Computed values

Formula	Theory	Computed functional's gap in the ZrBeSi-type form [eV]
half-Heusler TiFeTe	the relaxation of a second structure type (r2SCAN)	0.00